ZrAgSn (P6_3mc, No. 186); r²SCAN; states at the Fermi level: 0.34 per eV per atom